Compound; Symmetry; System; Theory; Remark; Result
VWGeSi3; P4mm, No. 99; Ga_Ge center, 1-in-4 replacement; PBEsol+DMFT; -; "largest long-lived d-shell local moment in the paramagnetic state 0.166 Bohr magnetons; max. d-shell μ_inst 1.827 Bohr magnetons"
MnNi3; R-3m; (0001) surface, 10.1 Å film; PBEsol+DMFT; -; "largest long-lived d-shell local moment in the paramagnetic state 3.683 Bohr magnetons; max. d-shell μ_inst 3.803 Bohr magnetons"
TaCo2Al; Fm-3m; Y substituting for Ta, 1 in 8; PBEsol+DMFT; -; "largest long-lived d-shell local moment in the paramagnetic state 0.515 Bohr magnetons; max. d-shell μ_inst 1.459 Bohr magnetons"
Pb2FeTaO6; I4/m; (100) surface, 8.4 Å film; PBEsol+DMFT; not the ground state; "largest long-lived d-shell local moment in the paramagnetic state 4.715 Bohr magnetons; max. d-shell μ_inst 4.742 Bohr magnetons"
Rb2PdBr3I; Amm2, No. 38; -; PBEsol+DMFT; -; "largest long-lived d-shell local moment in the paramagnetic state 0.014 Bohr magnetons; max. d-shell μ_inst 0.785 Bohr magnetons"
MnCoNi2; I4/mmm, No. 139; (100) surface plane, 6.9 Å thick film; PBEsol+DMFT; -; "largest long-lived d-shell local moment in the paramagnetic state 3.877 Bohr magnetons; max. d-shell μ_inst 3.969 Bohr magnetons"
Mn5NiS8; I-4m2; -; PBEsol+DMFT; -; "largest long-lived d-shell local moment in the paramagnetic state 3.630 Bohr magnetons; max. d-shell μ_inst 3.798 Bohr magnetons"
Ta10CoIr; C2/m, No. 12; -; PBEsol+DMFT; -; "largest long-lived d-shell local moment in the paramagnetic state 0.504 Bohr magnetons; max. d-shell μ_inst 1.562 Bohr magnetons; quasiparticle mass renormalization 1.185"
Mn2RuC6N6; P-31m, No. 162; neutral V_N center, supercell of 30 atoms; PBEsol+DMFT; -; "largest long-lived d-shell local moment in the paramagnetic state 4.782 Bohr magnetons; max. d-shell μ_inst 4.806 Bohr magnetons"
Hf4TiC5; I4/m, No. 87; (100) surface plane, 3.6 Å thick film; PBEsol+DMFT; -; "largest long-lived d-shell local moment in the paramagnetic state 0.315 Bohr magnetons; max. d-shell μ_inst 1.474 Bohr magnetons; quasiparticle mass renormalization 1.149"
delta-WN; -; Ti_W center, 1-in-18 replacement; PBEsol+DMFT; -; "largest long-lived d-shell local moment in the paramagnetic state 0.085 Bohr magnetons; max. d-shell μ_inst 1.438 Bohr magnetons"
A15 Cr3Rh; -; vanadium at the Cr position, 1-in-24 replacement; PBEsol+DMFT; -; "largest long-lived d-shell local moment in the paramagnetic state 0.555 Bohr magnetons; max. d-shell μ_inst 2.108 Bohr magnetons"
HfMn2; P63/mmc, No. 194; (10-10) surface plane, 4.2 Å thick film; PBEsol+DMFT; -; "largest long-lived d-shell local moment in the paramagnetic state 3.226 Bohr magnetons; max. d-shell μ_inst 3.447 Bohr magnetons"
Heusler MnCo2Sn; -; Nb_Sn center, 1-in-8 replacement; PBEsol+DMFT; -; "largest long-lived d-shell local moment in the paramagnetic state 3.642 Bohr magnetons; max. d-shell μ_inst 3.771 Bohr magnetons"
Zr4V3N7; R3m; -; PBEsol+DMFT; -; "largest long-lived d-shell local moment in the paramagnetic state 1.846 Bohr magnetons; max. d-shell μ_inst 2.384 Bohr magnetons"
TiAgAl3; P3m1, No. 156; -; PBEsol+DMFT; -; "largest long-lived d-shell local moment in the paramagnetic state 0.277 Bohr magnetons; max. d-shell μ_inst 1.710 Bohr magnetons; quasiparticle mass renormalization 1.172"
Ru5Co2; R-3m, No. 166; -; PBEsol+DMFT; -; "largest long-lived d-shell local moment in the paramagnetic state 0.761 Bohr magnetons; max. d-shell μ_inst 1.656 Bohr magnetons"
ZrCoGe; Pnma, No. 62; (100) surface plane, 13.0 Å thick film; PBEsol+DMFT; -; "largest long-lived d-shell local moment in the paramagnetic state 0.201 Bohr magnetons; max. d-shell μ_inst 1.444 Bohr magnetons; quasiparticle mass renormalization 1.219"
TaWMoP3; R3; -; PBEsol+DMFT; -; "largest long-lived d-shell local moment in the paramagnetic state 0.062 Bohr magnetons; max. d-shell μ_inst 1.731 Bohr magnetons"
Y2ScRh3; P4/mmm, No. 123; -; PBEsol+DMFT; -; "largest long-lived d-shell local moment in the paramagnetic state 0.070 Bohr magnetons; max. d-shell μ_inst 1.182 Bohr magnetons; quasiparticle mass renormalization 1.082"
Ti6PdIn; Pm-3, No. 200; Co_Pd center, 1-in-4 replacement; PBEsol+DMFT; -; "largest long-lived d-shell local moment in the paramagnetic state 0.263 Bohr magnetons; max. d-shell μ_inst 1.677 Bohr magnetons"
Ta5Pd; P-1, No. 2; -; PBEsol+DMFT; -; "largest long-lived d-shell local moment in the paramagnetic state 0.000 Bohr magnetons; max. d-shell μ_inst 0.866 Bohr magnetons; quasiparticle mass renormalization 1.005"
Mo3Cr; P4/mmm, No. 123; -; PBEsol+DMFT; -; "largest long-lived d-shell local moment in the paramagnetic state 0.195 Bohr magnetons; max. d-shell μ_inst 1.943 Bohr magnetons; quasiparticle mass renormalization 1.183"
MnCoP6; C2/m, No. 12; neutral V_Mn center, supercell of 32 atoms; PBEsol+DMFT; -; "largest long-lived d-shell local moment in the paramagnetic state 2.331 Bohr magnetons; max. d-shell μ_inst 2.746 Bohr magnetons"